[r²SCAN] interstitially incorporated Zn in amorphous Ta2N, relaxed from the largest voids, mean over sites (remark: a learned potential made the glass): net Bader charge on Zn at the saddle point of the lowest-barrier jump = -0.36 e, Bader volume of Zn at the saddle point of the lowest-barrier hop = 15.3 Å^3, atomic magnetic moment of Zn at the saddle of the minimum-barrier hop = 0.0 μ_B, nearest-neighbour distance of Zn at the saddle point of the lowest-barrier hop = 2.18 Å